{"compound": "2H-WSe2", "system": "interstitial Li", "method": "DD-RSH-CAM", "d_min(Li–Se), q = +1 [angstrom]": 2.54}